With LDA, we obtain for trigonal PS2 (P-3m1) a computed band gap Eg of 0.00 eV.

With PBEsol, we obtain for rhombohedral Co3Al2 (R-3m) a V/N of 12.3 Å^3/atom.

With PBEsol+SOC, we obtain for hexagonal EuFe5 (P6/mmm) a net magnetization of 2.57 μ_B/atom.

With PBEsol, we obtain for orthorhombic Cd7Cu (Fmmm) a bulk modulus B0 of 62 GPa.

Calculations on monoclinic ZrTa2VS8 (P2/m) with HSE06+D3(BJ) (remark: doubtful: it includes the strain energy of another functional's geometry) yield a ΔHf of -1.38 eV atom⁻¹.

With PBEsol, we obtain for orthorhombic CeRu2BP (Cmcm) a Debye temperature ΘD from the average sound velocity of 388.8 K.

With r2SCAN+SOC, we obtain for hexagonal CsLuTe2 (P63/mmc) a CBM effective mass of 0.44 m_e.

With r2SCAN, we obtain for orthorhombic HgPb2SnS4 (Cmmm) an a-axis lattice constant of 8.185 Å, a b lattice parameter of 11.72 Å, a cell parameter along the c axis of 4.130 Å, a theoretical density of 7.225 g/cm3 and a mean nearest-neighbour distance of 2.893 Å.

Calculations on monoclinic ZnWO4 (P = 10 GPa) with GLLB-SC yield a computed lowest direct bandgap of 4.936 eV.

With PET-OMat-S (machine-learned potential), we obtain for rhombohedral LuSc3Ru6Ni2 (R3m) an elastic constant C44 of 60.15 GPa, a Poisson's ratio (Voigt–Reuss–Hill average) of 0.361, a polycrystalline longitudinal sound velocity of 5.228 km/s, a transverse sound velocity vt of the polycrystalline aggregate of 2.436 km/s and a Debye temperature ΘD from the average sound velocity of 324.6 K.

Calculations on monoclinic Hf2ZrTiSi4 (Pm) with r2SCAN yield a ΔHf of -0.86 eV atom⁻¹.

Calculations on tetragonal NbGe2 (I4/mmm) (ε_biax = +0.75% in the (001) plane) with r2SCAN yield a V/N of 16.5 Å^3/atom.